DFT results

Calculations on monoclinic InTl2GaSe4 in P2/m ((001) biaxial strain, ε = +1.5%) with r2SCAN yield a calculated E_gap of 0.00 eV.